TaNb2Mo13 (space group P4/mmm); HISS; ΔE_mix vs. Pm-3m Nb3Mo13 and Pm-3m Ta3Mo13 0.285 meV atom⁻¹